First-principles data

triclinic Rb$_2$GeBr$_3$Cl$_2$I (space group P1), ordered Cm structure with 40% unlike-atom pairs
functional: HSE
remark: doubtful: it includes the strain energy of another functional's geometry
energy relative to the Cm order with 60% unlike pairs: 4.310 meV/atom